crystal	space group	theory	volume [Å³ per atom]
Li2Be2PAs	P-6m2	DFT (PBEsol)	14.4